DFT results

4-layer WS2 with AbA CaC AbA BcB stacking, stacking listed bottom to top, anions in uppercase
functional: HSE06 on r2SCAN+rVV10 geometries
remark: not checked against measurements
calculated E_g: 1.71 eV

gas-phase dissociative ionization e⁻ + Ga(hfac) → Ga + hfac⁺ (rearranged) + 2 e⁻, hfac: hexafluoroacetylacetonato
functional: ωB97M-V//ωB97X-D3(BJ)
remark: not checked against measurements
thermochemical threshold at 0 K: 14.56 eV